Simulation summary

Measurements on MnNi6O8 (Fm-3m) find a = 8.306 Å (cubic, powder X-ray diffraction). Calculations on murdochite-type MnNi₆O₈ with PBE (remark: not the ground state) yield a lattice constant a of 8.394 Å.
Calculations on GaAlP2 (R3m) with r²SCAN yield a lattice constant a of 3.862 Å and a lattice constant c of 37.83 Å.
With PW91, we obtain for the (010) surface of Pd₃P (Pnma) (3.7 Å slab) (remark: doubtful: it includes the strain energy of another functional's geometry) a surface energy of 1.19 J/m².
With PET-MAD-S 1.6 (machine-learned potential), we obtain for Pb at the Sb position (next to 8 Cu and 4 Ni) in Cu₃Ni₃Sb₂ (P4̄m2) (on 1 of 8 sublattice sites) a substitution energy of 0.78 eV.